{"compound": "NiPtCoMn", "space_group": "Pmmm", "method": "GGA-PBE", "average Fermi velocity [10⁵ m/s]": 2.468, "largest local spin magnetic moment μ_spin [μ_B]": 3.217, "direction-averaged Drude plasma frequency [eV]": 5.342, "orientation-averaged ρλ product [10⁻¹⁶ Ω m²]": 6.941}
{"compound": "MoHfN2", "space_group": "P-3m1", "method": "WC", "average Fermi velocity [10⁵ m/s]": 3.939}
{"compound": "WC-type VN", "method": "LDA+SOC", "average Fermi velocity [10⁵ m/s]": 2.392}
{"compound": "ZrAl", "space_group": "P-6m2", "method": "GGA-PBE", "remark": "doubtful", "average Fermi velocity [10⁵ m/s]": 3.395}